Calculated properties

Formula & Case & Functional & Remark & Result \\
\hline
reaction SiCH2CHCH2* → CH2CHCH2* + Si* on Ni/Si-terminated NiSi(010) (axes b < a < c) & - & harmonic transition-state theory on r2SCAN+rVV10//rev-vdW-DF2 & the same calculation in rev-vdW-DF2 missed its lab check on barriers; the barrier may be too low, as DFT didn't follow the whole path & log10 of the forward rate constant in s⁻¹ (200 °C) 5.7; log10 of the forward rate constant in s⁻¹ (300 °C) 7.2; log10 of the forward rate constant in s⁻¹ (400 °C) 8.2; log10 of the backward rate constant in s⁻¹ (300 °C, per site at unit coverages) 5.3 \\
CHCHCCH(a) → CHCCHC(a) + H(a) on the Rh(100) facet & - & harmonic transition-state theory on r2SCAN+rVV10//rev-vdW-DF2 & the same calculation in rev-vdW-DF2 missed its lab check on barriers & log10 of the forward rate constant in s⁻¹ (200 °C) 7.2; log10 of the forward rate constant in s⁻¹ (300 °C) 8.3; log10 of the forward rate constant in s⁻¹ (400 °C) 9.1; log10 of the backward rate constant in s⁻¹ (300 °C, per site at unit coverages) 7.0 \\
MoBr4* → MoBr3* + Br* on Mo(110) already carrying 7.1 × 10¹⁴ CH3/cm² & 1.12 nm² cell & harmonic transition-state theory on RPBE//rev-vdW-DF2 & may be too fast, as any rise to the separated fragments isn't counted; the reactant is unbound in this method, so this means little & log10 of the forward rate constant in s⁻¹ (200 °C) 9.2; log10 of the forward rate constant in s⁻¹ (300 °C) 9.9; log10 of the forward rate constant in s⁻¹ (400 °C) 10.4 \\
reaction Al(C2H5)3Cl* + ZrCp2Cl* → Zr(C2H5)Cp2Cl* + Al(C2H5)2Cl* on Al-terminated D023-ZrAl3(110) & - & harmonic transition-state theory on r2SCAN+rVV10//rev-vdW-DF2 & the same calculation in rev-vdW-DF2 missed its lab check on barriers; the path's real top is probably higher; only an estimate, as no saddle converged & log10 of the forward rate constant in s⁻¹ (200 °C, per site at unit coverages) -0.5; log10 of the forward rate constant in s⁻¹ (300 °C, per site at unit coverages) 1.8; log10 of the forward rate constant in s⁻¹ (400 °C, per site at unit coverages) 3.5; log10 of the backward rate constant in s⁻¹ (300 °C, per site at unit coverages) 1.8 \\
CH3N(CH3)CH2CHN(CH3)CH3(ads) → CH3N(CH3)CHCH2(ads) + N(CH3)2(ads) on NiAl(100) with Al termination & - & harmonic transition-state theory on r2SCAN+rVV10//rev-vdW-DF2 & the same calculation in rev-vdW-DF2 missed its lab check on barriers & log10 of the forward rate constant in s⁻¹ (200 °C) 5.6; log10 of the forward rate constant in s⁻¹ (300 °C) 7.1; log10 of the forward rate constant in s⁻¹ (400 °C) 8.1; log10 of the backward rate constant in s⁻¹ (300 °C, per site at unit coverages) -8.4 \\
formation of 2 OH* from H2O* and O* on the Ir(100) facet & - & harmonic transition-state theory on RPBE//rev-vdW-DF2 & a lower minimum lies just before the saddle & log10 of the forward rate constant in s⁻¹ (200 °C, per site at unit coverages) 12.8; log10 of the forward rate constant in s⁻¹ (300 °C, per site at unit coverages) 12.4; log10 of the forward rate constant in s⁻¹ (400 °C, per site at unit coverages) 12.2 \\
reaction Ti(N(CH3)2)2Cl* → Ti(N(CH3)2)Cl* + N(CH3)2* on Si/Ti-terminated Ti5Si3(0001) & - & harmonic transition-state theory on r2SCAN+rVV10//rev-vdW-DF2 & the same calculation in rev-vdW-DF2 missed its lab check on barriers; run without spin, with rev-vdW-DF2's change with spin added; the program warned about an electronic state & log10 of the forward rate constant in s⁻¹ (200 °C) 6.7; log10 of the forward rate constant in s⁻¹ (300 °C) 7.8; log10 of the forward rate constant in s⁻¹ (400 °C) 8.6; log10 of the backward rate constant in s⁻¹ (300 °C, per site at unit coverages) 6.9 \\
step SiH2I2* → SiHI2* + H* on I-precovered CsCl-type RuSi(110) (Ru/Si termination, 5.1 I nm⁻²) & 0.97 nm² cell & harmonic transition-state theory on r2SCAN+rVV10//rev-vdW-DF2 & the same calculation in rev-vdW-DF2 missed its lab check on clean surfaces' barriers & log10 of the forward rate constant in s⁻¹ (200 °C) 7.1; log10 of the forward rate constant in s⁻¹ (300 °C) 8.1; log10 of the forward rate constant in s⁻¹ (400 °C) 8.8; log10 of the reaction probability per collision from the gas (300 °C, if the layer doesn't block it) -4.6 \\
reaction Al(C2H5)(Cp)* → Al(C2H5)* + (Cp)* on Al/Ru-terminated RuAl(110) & - & harmonic transition-state theory on r2SCAN+rVV10//rev-vdW-DF2 & the same calculation in rev-vdW-DF2 missed its lab check on barriers; an adsorbate's ring lies on the surface, and has nearly left its metal; the slab's lower magnetic state isn't used & log10 of the forward rate constant in s⁻¹ (200 °C) 11.6; log10 of the forward rate constant in s⁻¹ (300 °C) 11.9; log10 of the forward rate constant in s⁻¹ (400 °C) 12.1 \\
reaction CuCl* + Al* → AlCl* + Cu* on Al/Cu-terminated η2-CuAl(001) (axes b < c < a) & - & harmonic transition-state theory on r2SCAN+rVV10//rev-vdW-DF2 & the same calculation in rev-vdW-DF2 missed its lab check on barriers; the saddle is only one stage's, and another may be higher; DFT didn't follow the whole path & log10 of the forward rate constant in s⁻¹ (200 °C, per site at unit coverages) 5.2; log10 of the forward rate constant in s⁻¹ (300 °C, per site at unit coverages) 6.6; log10 of the forward rate constant in s⁻¹ (400 °C, per site at unit coverages) 7.5; log10 of the backward rate constant in s⁻¹ (300 °C, per site at unit coverages) 10.7 \\
reaction Ru(Me-amd)2(CO)2* → Ru(CH3NC(CH3)NCH2)(Me-amd)(CO)2* + H* on Ru(0001) precovered with 5.0 O per nm² & 1.59 nm² cell, Me-amd: N,N'-dimethylacetamidinate & harmonic transition-state theory on r2SCAN+rVV10//rev-vdW-DF2 & the same calculation in rev-vdW-DF2 missed its lab check on clean surfaces' barriers; may be too fast, as any rise to the separated fragments isn't counted & log10 of the forward rate constant in s⁻¹ (200 °C) 8.7; log10 of the forward rate constant in s⁻¹ (300 °C) 9.4; log10 of the forward rate constant in s⁻¹ (400 °C) 10.0 \\
the reaction Al(CH3)2Cl* → Al(CH3)2* + Cl* on Al/Co-terminated CoAl(110) precovered with 3.3 CH2CHCH2 per nm² & 0.91 nm² cell & harmonic transition-state theory on r2SCAN+rVV10//rev-vdW-DF2 & the same calculation in rev-vdW-DF2 missed its lab check on clean surfaces' barriers; the barrier may be too high, as the path starts above the reactants' lowest state; the layer rearranges into a higher form than its reference, and a lower one may exist; no saddle, and the path may rise further; the slab's lower magnetic state isn't used; may be too fast, as any rise to the separated fragments isn't counted & log10 of the forward rate constant in s⁻¹ (200 °C) 6.0; log10 of the forward rate constant in s⁻¹ (300 °C) 7.1; log10 of the forward rate constant in s⁻¹ (400 °C) 7.9; log10 of the reaction probability per collision from the gas (300 °C, if the layer doesn't block it) 0.0 \\
reaction cyclo[C(CH3)CH2CH2CHCH]* → MeCpH* + H* on Hf/N-terminated HfN(100) & MeCpH: 1-methylcyclopentadiene & harmonic transition-state theory on rev-vdW-DF2 & this method missed its lab check on barriers & log10 of the forward rate constant in s⁻¹ (200 °C) 2.3; log10 of the forward rate constant in s⁻¹ (300 °C) 4.3; log10 of the forward rate constant in s⁻¹ (400 °C) 5.7; log10 of the backward rate constant in s⁻¹ (300 °C, per site at unit coverages) 3.5 \\
reaction Rh(CH2CHCH2)(CO)2* → Rh(CH2CCH2)(CO)2* + H* on Si-terminated MnP-type RhSi(011) (axes b < a < c) precovered with 7.6 CH3 per nm² & 1.58 nm² cell & harmonic transition-state theory on rev-vdW-DF2 & this method missed its lab check on clean surfaces' barriers; the layer rearranges into a higher form than its reference, and a lower one may exist; the barrier may be far too high, as the path may not begin at the reactant's lowest pose; the search may have missed a lower arrangement of the layer; the barrier may be too low, as DFT didn't follow the whole path; may be too fast, as any rise to the separated fragments isn't counted & log10 of the forward rate constant in s⁻¹ (200 °C) -5.6; log10 of the forward rate constant in s⁻¹ (300 °C) -2.1; log10 of the forward rate constant in s⁻¹ (400 °C) 0.4 \\
reaction Zr(N(CH3)2)3(Cp)* → Zr(N(CH3)2)2(Cp)* + N(CH3)2* on Si-terminated ZrSi2(021) (axes c < a < b) & - & harmonic transition-state theory on rev-vdW-DF2 & this method missed its lab check on barriers & log10 of the forward rate constant in s⁻¹ (200 °C) 8.2; log10 of the forward rate constant in s⁻¹ (300 °C) 8.9; log10 of the forward rate constant in s⁻¹ (400 °C) 9.4; log10 of the backward rate constant in s⁻¹ (300 °C, per site at unit coverages) -6.6; log10 of the reaction probability per collision from the gas (300 °C) -0.6 \\
SiBr2CH3(ads) → SiBrCH3(ads) + Br(ads) on Si-terminated Mo5Si3(110) & - & harmonic transition-state theory on rev-vdW-DF2 & this method missed its lab check on barriers; the saddle is mainly another motion than the bond's breaking & log10 of the forward rate constant in s⁻¹ (200 °C) 10.7; log10 of the forward rate constant in s⁻¹ (300 °C) 11.0; log10 of the forward rate constant in s⁻¹ (400 °C) 11.3; log10 of the backward rate constant in s⁻¹ (300 °C, per site at unit coverages) 2.4 \\
CH3N(CH2)CH2(ads) → CH3N(CH)CH2(ads) + H(ads) on Al-terminated Ni2Al3(10-11) & - & harmonic transition-state theory on r2SCAN+rVV10//rev-vdW-DF2 & the same calculation in rev-vdW-DF2 missed its lab check on barriers & log10 of the forward rate constant in s⁻¹ (200 °C) 1.1; log10 of the forward rate constant in s⁻¹ (300 °C) 3.4; log10 of the forward rate constant in s⁻¹ (400 °C) 5.0; log10 of the backward rate constant in s⁻¹ (300 °C, per site at unit coverages) 4.3 \\
the reaction SiBr2* → SiBr* + Br* on Sc/Si-terminated ScSi(010) (axes c < a < b) & - & harmonic transition-state theory on RPBE//rev-vdW-DF2 & no saddle was found on the path & log10 of the forward rate constant in s⁻¹ (200 °C) 13.0; log10 of the forward rate constant in s⁻¹ (300 °C) 13.1; log10 of the forward rate constant in s⁻¹ (400 °C) 13.1; log10 of the reaction probability per collision from the gas (300 °C) 0.0 \\
I loss from SiI2CH3* to give SiICH3* and I* on Si-terminated C49-TiSi2(021) (a axis shortest, b axis longest) & - & harmonic transition-state theory on RPBE//rev-vdW-DF2 & the surface itself rearranges & log10 of the forward rate constant in s⁻¹ (200 °C) 7.1; log10 of the forward rate constant in s⁻¹ (300 °C) 8.1; log10 of the forward rate constant in s⁻¹ (400 °C) 8.8; log10 of the backward rate constant in s⁻¹ (300 °C, per site at unit coverages) 2.5 \\
reaction HF* → F* + H* on Si-terminated IrSi(011) (axes b < a < c) precovered with 10.2 F per nm² & 1.57 nm² cell & harmonic transition-state theory on optB88-vdW//rev-vdW-DF2 & the same calculation in rev-vdW-DF2 missed its lab check on clean surfaces' barriers; the surface itself rearranges; the layer rearranges into a lower form than its reference; an adsorbed state may be short-lived; the layer has a lower arrangement that the search missed; counts from the reactant's rearranged layer; the search may have missed a lower arrangement of the layer; may include a further rebuilding of the surface & log10 of the forward rate constant in s⁻¹ (200 °C) 4.5; log10 of the forward rate constant in s⁻¹ (300 °C) 5.8; log10 of the forward rate constant in s⁻¹ (400 °C) 6.7 \\
elementary step SiH3CH3* → SiH2CH3* + H* on NbSi2(10-12) (Si termination) with N(CH3)2 pre-adsorbed at 3.9 per nm² & 1.53 nm² cell & harmonic transition-state theory on rev-vdW-DF2 & this method missed its lab check on clean surfaces' barriers; an adsorbed state may be short-lived; the layer rearranges into a higher form than its reference, and a lower one may exist & log10 of the forward rate constant in s⁻¹ (200 °C) 9.1; log10 of the forward rate constant in s⁻¹ (300 °C) 9.4; log10 of the forward rate constant in s⁻¹ (400 °C) 9.6 \\
reaction Ni(tmeda)(CH3)Cl* → Ni(tmeda)Cl* + CH3* on Ni(111) & tmeda: tetramethylethylenediamine & harmonic transition-state theory on rev-vdW-DF2 & this method missed its lab check on barriers; the barrier may be far too high, as the path may not begin at the reactant's lowest pose; the saddle is mainly another motion than the bond's breaking; further bonds break past the saddle & log10 of the forward rate constant in s⁻¹ (200 °C) 5.2; log10 of the forward rate constant in s⁻¹ (300 °C) 6.5; log10 of the forward rate constant in s⁻¹ (400 °C) 7.4; log10 of the backward rate constant in s⁻¹ (300 °C, per site at unit coverages) -2.0 \\
reaction Pt(MeCp)(CH3)2* → Pt(MeCp)(CH3)* + CH3* on Si-terminated PtSi(011) (axes b < a < c) & - & harmonic transition-state theory on RPBE//rev-vdW-DF2 & - & log10 of the forward rate constant in s⁻¹ (200 °C) 6.5; log10 of the forward rate constant in s⁻¹ (300 °C) 7.5; log10 of the forward rate constant in s⁻¹ (400 °C) 8.3; log10 of the backward rate constant in s⁻¹ (300 °C, per site at unit coverages) -5.9 \\
reaction Ni(CH2CHCH2)(Cp)* → Ni(CH2CHCH)(Cp)* + H* on Ni-terminated δ-Ni2Si(100) (axes b < a < c) precovered with 3.8 Cl per nm² & 1.05 nm² cell & harmonic transition-state theory on RPBE//rev-vdW-DF2 & the layer rearranges into a higher form than its reference, and a lower one may exist; the barrier may be too high, as the path starts above the reactants' lowest state; may be too fast, as any rise to the separated fragments isn't counted; the reactant is unbound in this method, so this means little & log10 of the forward rate constant in s⁻¹ (200 °C) 12.8; log10 of the forward rate constant in s⁻¹ (300 °C) 13.0; log10 of the forward rate constant in s⁻¹ (400 °C) 13.1 \\
Si2H6* → 2 SiH3* reaction on the mixed cobalt/silicon-terminated CoSi(100) carrying 3.4 CO nm⁻² & 1.17 nm² cell & harmonic transition-state theory on r2SCAN+rVV10//rev-vdW-DF2 & the same calculation in rev-vdW-DF2 missed its lab check on clean surfaces' barriers; it may split as it lands; the slab's lower magnetic state isn't used & log10 of the forward rate constant in s⁻¹ (200 °C) 6.5; log10 of the forward rate constant in s⁻¹ (300 °C) 7.4; log10 of the forward rate constant in s⁻¹ (400 °C) 8.1 \\
elementary step SiH2I2* → SiHI2* + H* on CoSi2(111) (Si termination) with PF3 pre-adsorbed at 1.8 per nm² & 1.12 nm² cell & harmonic transition-state theory on r2SCAN+rVV10//rev-vdW-DF2 & the same calculation in rev-vdW-DF2 missed its lab check on clean surfaces' barriers & log10 of the forward rate constant in s⁻¹ (200 °C) 8.5; log10 of the forward rate constant in s⁻¹ (300 °C) 9.2; log10 of the forward rate constant in s⁻¹ (400 °C) 9.7; log10 of the backward rate constant in s⁻¹ (300 °C, per site at unit coverages) -2.1 \\